Computed values

Formula  Space group  Theory  V/N [Å^3/atom]
CuTiRuO$_{6}$ (copper titanium ruthenium oxide)  Cmmm, No. 65  r2SCANh  10